{"formula": "Cu", "sg": "Fm-3m", "case": "substitutional Ag solute on the Cu site at a coherent (111) twin boundary", "xc": "DFT-r2SCAN", "Q_Bader(Ag), site nearest the fault plane [e]": -0.17, "shortest interatomic distance from Ag at the site adjacent to the fault plane (closest site) [Å]": 2.585, "Bader charge of Ag far from the fault [e]": -0.17, "Ag nearest-neighbour distance far from the fault plane [Å]": 2.584, "defect relaxation volume away from the fault, in the bulk-like region [Å3]": 6.3}
{"formula": "subsurface interstitial H under the Si-terminated tetragonal WSi2(112) surface", "case": "the most weakly bound atom of an adsorbed layer of 9.7 H atoms/nm² (8 per cell), with the others left on the surface, most stable site up to 2.15 Å deep", "xc": "RPBE on rescaled rev-vdW-DF2 geometries", "remark": "the same calculation in rev-vdW-DF2 missed its lab check on pure metals", "energy with respect to surface-adsorbed H [eV]": 1.19}
{"formula": "amorphous Si3N4 bearing 4.3 NH2 groups and 4.3 NH groups per square nanometer", "case": "C atom (in C4F5; bonded to 2 F and C) of reacted hexafluorobutadiene (split into C4F5 (on N) and F (on Si)), at a coverage of 0.86/nm²", "xc": "r2SCAN ΔSCF on r2SCAN+rVV10 geometries", "remark": "its lab check passed, but had no case like this; one small patch, and a learned potential made the glass; the surface is metastable, as it has a lower form; other products may be lower; less sure, as electrons probably drifted into a level that the hole pulls down", "C 1s XPS binding energy referred to the vacuum level of the surface before adsorption and calibrated to a single measured peak [eV]": 293.60}
{"formula": "polar orthorhombic (Pca21) ZrO2 with Se on 6.25% of the anion sites", "case": "stress-free, Zr32O60Se4 cell, single domain, axis 1 the long one and 3 along the polarization as counted from fluorite", "xc": "DFT-r2SCAN", "remark": "not checked against measurements", "stiffness tensor element c11 [GPa]": 337, "stiffness tensor element c22 [GPa]": 347, "stiffness tensor element c33 [GPa]": 279, "stiffness tensor element c23 [GPa]": 105, "stiffness tensor element c13 [GPa]": 94, "stiffness tensor element c12 [GPa]": 130}
{"formula": "gaseous NbCl3⁺", "case": "doublet, cation of: niobium trichloride", "xc": "ωB97X-D3(BJ)", "Hirshfeld charge on Nb [e]": 0.93, "Hirshfeld charge on each Cl atom [e]": 0.02, "unpaired spin population on niobium from Hirshfeld analysis": 0.97, "Hirshfeld ρ_s per Cl atom": 0.01}
{"formula": "gas-phase dissociative ionization e⁻ + BMe(OtBu) → BMe + OtBu⁺ (rearranged) + 2 e⁻", "xc": "r2SCAN-D4//ωB97X-D3(BJ)", "remark": "not checked against measurements", "thermodynamic threshold (T = 0 K) [eV]": 10.89}
{"formula": "amorphous SiO2 with 4.1 OH per nm²", "case": "surface O atom (bonded to Si, and to Al of the adsorbate; 0.5 Å below the adsorbate-free surface's top heavy atom; one of 2 alike) beside the adsorbed product of the step O-H* + O-AlMe(OiPr)* → (O)2Al(OiPr)* + CH4 (earlier: AlMe2(OiPr) monomer binds at O-H and loses Me as CH4), coverage 0.69 per nm²", "xc": "PBEsol ΔSCF on r2SCAN+rVV10 geometries", "remark": "its lab check passed, but had no case like this; one small patch, and a learned potential made the glass; the surface is metastable, as it has a lower form; the product may have lower forms", "O 1s XPS binding energy referred to the vacuum level of the surface before adsorption and calibrated to a single measured peak [eV]": 537.38, "O 1s core-level shift with respect to the substrate line [eV]": -0.78}
{"formula": "ionization of [Al(C2H5O7P2)(H2O)4] in water to its conjugate base [Al(C2H5O7P2)(OH)(H2O)3]⁻ and H⁺", "case": "ligand, in any protonation state: 1-hydroxyethane-1,1-diphosphonate", "xc": "ωB97M-V/C-PCM//B3LYP-D4 with no outer waters and a literature proton hydration energy", "remark": "the same calculation in ωB97M-V/SMD missed its lab check", "acid dissociation exponent at 25 °C": 3.0}
{"formula": "Cu2Sc", "sg": "I4/mmm", "case": "r2SCAN-relaxed structure", "xc": "r2SCAN + Boltzmann transport with a constant relaxation time", "remark": "this method missed its lab check on Hall coefficients for a constant mean free path", "low-field Hall coefficient R_0 for H ∥ a at T = 295 K [×10⁻¹⁰ m³/C]": -2.58, "ordinary weak-field Hall coefficient at 295 K with the field along the c axis (negative for electron-like carriers) [×10⁻¹⁰ m³/C]": 1.29, "ordinary ⟨R_H⟩ (295 K, B → 0, orientation average) [×10⁻¹⁰ m³/C]": -1.29}
{"formula": "a-InGaZnO4 at a low density of 4.75 g/cm³", "case": "O atom (neighbours Zn at 1.92 Å (which has 3 O), Zn at 2.02 Å (4 O), Zn at 2.11 Å (4 O), In at 2.12 Å (5 O); 3.0 Å from the defect) at an O vacancy holding one H (charge +1; as H on metal; the missing O was bonded to 1 Ga and 2 Zn; nearest metals Ga at 1.8 Å, Zn at 2.1 Å, Zn at 2.8 Å, In at 3.1 Å and Ga at 3.7 Å)", "xc": "LAK on r2SCAN geometries", "remark": "such values missed their lab check; a learned potential made the glass", "C_Q(¹⁷O) [MHz]": -1.55, "electric field gradient asymmetry parameter": 0.66}
{"formula": "w-AlN", "case": "Si dopant on a N site (Si_N), charge +1, spin 1, about Cs symmetry, nucleus: N with 4 Al at 1.88 to 1.91 Å, 3.25 Å from the atom with the most spin", "xc": "r2SCAN on HSE06 geometries", "remark": "in a test radical the isotropic part was over 25% off the all-electron value", "¹⁴N isotropic hyperfine coupling constant [MHz]": 4.27, "axial part b of the ¹⁴N hyperfine interaction (A∥ = a_iso + 2b) [MHz]": 1.20}
{"formula": "otherwise H-passivated Si(001)-(2×1) surface", "case": "band of the Si-H stretch of SiH bonded to Cl and two Si (one mode per cell) at the reacting site before the step Cl* + H* → HCl(g) (with one atom from each of two neighbouring top atoms that aren't dimerised (SiH-Cl and SiH-H); each site atom also has an outer H), lateral cell size 2.4 nm²", "xc": "r2SCAN+rVV10", "harmonic vibrational frequency [1/cm]": 2163, "anharmonic wavenumber estimated from a Morse potential [1/cm]": 2082, "ω_harm (D in place of H) [1/cm]": 1555}
{"formula": "the aqueous cleavage of the Si-O bond of Si(OSiH3)2(OH)-OSiH3 (a cluster model of SiO2) by water (helped by H3PO4)", "case": "3 further explicit waters, etchant at 1 mol/L, associative path", "xc": "ωB97M-V/SMD//B3LYP-D4", "remark": "this method missed its lab check", "electronic complexation energy (reactant complex minus separated reactants) [kJ/mol]": -35.8, "electronic energy of the first transition state (Si-O bond formation) relative to the separated reactants [kJ/mol]": -13.3, "electronic energy of the intermediate adduct with respect to the isolated reactants [kJ/mol]": -15.6, "E_elec of transition state TS2 (Si–O cleavage with 2-fold H transfer) relative to the sum of the isolated reactant energies [kJ/mol]": 8.1, "electronic energy of the post-reaction complex with respect to the separated reactants [kJ/mol]": -38.1}
{"formula": "gaseous Cu(S2CNMe2)2", "case": "from the crystal with space group C2/c, 4 formula units per primitive cell", "xc": "rev-vdW-DF2", "net dipole moment [D]": 0.00, "lowest harmonic frequency ω_min [1/cm]": 8, "d_avg(Cu–S) [Å]": 2.314}
{"formula": "amorphous In-Ga-Zn oxide (In:Ga:Zn = 2:3:1)", "case": "O atom (bonded to 1 In, 1 Ga and 1 Zn; to 1 In, 2 Ga and 1 Zn without the defect; 3.30 Å from the defect) at an O vacancy (charge +2; the missing O was bonded to 2 Ga and 1 Zn; nearest metals Zn at 1.6 Å, Ga at 2.4 Å, Ga at 2.7 Å, Zn at 3.5 Å and Ga at 3.5 Å)", "xc": "LAK on r2SCAN geometries", "remark": "such values missed their lab check; a learned potential made the glass; the sign means little, as η is near 1", "C_Q(¹⁷O) [MHz]": 1.41}
{"formula": "C", "sg": "Fd-3m", "case": "interstitial Ar", "xc": "DFT-HSE06", "remark": "the carriers may be the host's own; a lower state may be missing; the host's gap may be too narrow; this method missed its lab check", "ε(2+/+) − E_v [eV]": 0.89, "E_c − ε(2+/+) [eV]": 4.41, "ε(+/0) − E_v [eV]": 1.36, "donor ionization energy (+/0) [eV]": 3.94}
{"formula": "elementary step *SiCl → *Cl + *Si on Co(0001)", "xc": "harmonic transition-state theory on optB88-vdW//rev-vdW-DF2", "remark": "the same calculation in rev-vdW-DF2 missed its lab check on barriers", "log10 of the forward rate constant in s⁻¹ at 200 °C": 7.7, "log10 of the forward rate constant in s⁻¹ at 300 °C": 8.5, "log10 of the forward rate constant in s⁻¹ at 400 °C": 9.1, "log₁₀(k_−1/s⁻¹), reverse step, per site with θ = 1 for each reacting adsorbate, T = 300 °C": 8.2}
{"formula": "α-WP2", "case": "r²SCAN geometry, b < c < a setting", "xc": "r2SCAN + SOC + Boltzmann transport with a constant mean free path", "remark": "the same calculation in r2SCAN missed its lab check; so anisotropic that a polycrystal's value can lie far from the mean", "295 K Hall concentration (unsigned, from the mean Hall coefficient) [×10²² cm⁻³]": 1.38, "Hall-effect mobility at 295 K per nm of carrier mean free path [cm²/(V s)]": 1.56}
{"formula": "InMg", "sg": "P4/mmm", "case": "(101) single crystal, transport along [010], fully diffuse surface scattering (p = 0)", "xc": "r2SCAN + a Boltzmann size-effect model", "remark": "not checked against measurements; its bulk resistivity comes from a calculation that missed its lab check", "ρ_film (5 nm, 295 K) [uOhm cm]": 9.07, "ρ_film (10 nm, 295 K) [uOhm cm]": 7.14, "ρ_film (20 nm, 295 K) [uOhm cm]": 6.09}
{"formula": "CH2CCH2* → CH2CCH* + H* on Ir(211)", "xc": "optB88-vdW//rev-vdW-DF2", "remark": "not checked against measurements", "ΔE_rxn (species adsorbed separately) [eV]": -0.32}
{"formula": "a polycrystalline fcc Al interconnect line with a 1 nm nonconducting liner", "case": "trench twice as deep as wide, 295 K, diffuse walls, no grain boundaries", "xc": "PBEsol + a Boltzmann-Landauer line model", "remark": "not checked against measurements; some of the line model's inputs missed their lab checks", "resistance per length, 12 nm wide trench [Ω/μm]": 252}
{"formula": "the reaction RuH2(PF3)2* → RuH(PF3)2* + H* on Ru(0001)", "xc": "harmonic transition-state theory on optB88-vdW//rev-vdW-DF2", "remark": "the same calculation in rev-vdW-DF2 missed its lab check on barriers; a ligand is bound by another atom than usual", "log10 of the forward rate constant in s⁻¹ at 200 °C": 11.7, "log10 of the forward rate constant in s⁻¹ at 300 °C": 12.0, "log10 of the forward rate constant in s⁻¹ at 400 °C": 12.2}
{"formula": "amorphous multicomponent oxide with In, Ga and Zn cations in a mole ratio of 1:2:1", "case": "Ga atom (with a share of the trapped electrons; neighbours O at 1.86, 1.90 and 1.91 Å; nearest metal In at 2.60 Å; 3.02 Å from the defect) at an O vacancy holding one H (charge -1; as H on metal; the missing O was bonded to 1 In, 1 Ga and 1 Zn; nearest metals Ga at 1.7 Å, In at 2.1 Å, Zn at 2.5 Å, Ga at 2.9 Å and Ga at 3.1 Å)", "xc": "DFT-r2SCAN", "remark": "not checked against measurements; a learned potential made the glass; it may ionize in a larger cell; metals trap two of the electrons, and in HSE06 such forms are almost never as stable as charge +1; without the cell's charged background, about 0.2 eV higher per unit of positive charge; with the core hole its sign may differ", "initial-state gallium 1s core-electron binding energy minus its mean value in the film without defects [eV]": -0.39, "defect-induced initial-state shift in the Ga 1s binding energy of the same atom [eV]": -0.10}
{"formula": "Mo3Al8", "sg": "C2/m", "case": "(001) single crystal, in-plane transport perpendicular to [010], fully diffuse surface scattering (p = 0)", "xc": "r2SCAN + a Boltzmann size-effect model", "remark": "not checked against measurements; its bulk resistivity comes from a calculation that missed its lab check; it has a gap in HSE06, so may be no metal", "295 K resistivity of a square nanowire, 5 nm × 5 nm cross-section [uOhm cm]": 995, "295 K resistivity of a square nanowire, 10 nm × 10 nm cross-section [uOhm cm]": 619, "295 K resistivity of a square nanowire, 20 nm × 20 nm cross-section [uOhm cm]": 414}
{"formula": "HfN", "sg": "Fm-3m", "case": "Ru interstitial migration", "xc": "DFT-r2SCAN", "Bader charge on Ru at the saddle point [e]": -0.54, "m_Ru at the TS [μB]": 0.0, "saddle-point relaxation volume [Å3]": 25.9, "minimum Ru-N distance at the transition state [Å]": 2.01, "minimum Ru-Hf distance at the transition state [Å]": 2.20}
{"formula": "gas-phase dissociation GeMe2Cl → GeMeCl + CH3", "xc": "PBE0-D3(BJ)//ωB97X-D3(BJ)", "remark": "not checked against measurements", "bond dissociation energy D_0 [eV]": 1.77}
{"formula": "*CHOH → *HCO + *H on C54-TiSi2(111) (Si-terminated)", "xc": "rev-vdW-DF2", "remark": "not checked against measurements", "ΔE_rxn (species adsorbed separately) [eV]": -0.80}
{"formula": "monoclinic HfO2", "case": "Mn dopant on a Hf site (Mn_Hf), net magnetization 4 μB (q = -1), 5 μB (q = -2)", "xc": "HISS", "remark": "such values missed their lab check", "structural relaxation energy of the q = -1 state from the atomic positions of the q = -2 state [eV]": 1.54, "Huang–Rhys factor in charge state -1, starting from the geometry of charge state -2": 33, "ħΩ (charge -1, -1/-2 configuration coordinate) [meV]": 43, "structural relaxation energy of the q = -2 state from the atomic positions of the q = -1 state [eV]": 1.76, "Huang–Rhys factor in charge state -2, starting from the geometry of charge state -1": 45, "ħΩ (charge -2, -1/-2 configuration coordinate) [meV]": 36}
{"formula": "an extra O atom in amorphous W2N", "case": "mean over cells, without zero-point energy", "xc": "DFT-r2SCAN", "remark": "not checked against measurements; a cell of the glass isn't fully settled; a learned potential made the glass", "solution energy per atom at the most stable site relative to triplet O2 gas [eV]": -3.04}
{"formula": "HfF4 on an otherwise clean W(110) surface", "case": "not dissociated, surface concentration 0.88E14 cm-2", "xc": "vdW-DF2", "minimum Hf-W distance between adsorbate Hf and surface W [Å]": 2.87}
{"formula": "diamond-cubic Ge", "case": "Mn interstitial migration, path: the lowest for long-range travel, charge +2", "xc": "DFT-r2SCAN", "remark": "this method missed its lab check", "ΔV_m (> 0 if the migration barrier rises under compression) [Å3]": 4.9, "dE_m/dε for in-plane biaxial strain, (001) plane (ε > 0 in tension) [meV/%]": -28, "lower limit over orientations of the slope of hopping barrier versus tensile strain, uniaxial loading along [110] [meV/%]": -17, "maximum strain derivative of the migration barrier over orientations, uniaxial stress along [110] (tensile strain positive) [meV/%]": -11}
{"formula": "TiN (100), bare", "case": "HfI4 adsorbed, lateral cell area: 1.16 nm²", "xc": "r2SCAN+rVV10", "shortest hafnium–nitrogen distance, from the molecule to the surface [Å]": 2.04, "shortest iodine–titanium distance, from the molecule to the surface [Å]": 2.97, "maximum Hf-I bond strain in the molecule on adsorption [%]": 6, "Bader net charge of the adsorbate [e]": -0.48}